DFT results

Ag$_{6}$CTe (P$\bar{6}$m2, hexagonal); DFT-PBE; electronic density of states near the Fermi level (within about 0.2 eV) 0.270 states/eV per atom
CaZnO$_{2}$ (P3m1, trigonal); DFT-PBE (remark: doubtful: it includes the strain energy of another functional's geometry); formation energy from the elements -2.03 eV atom⁻¹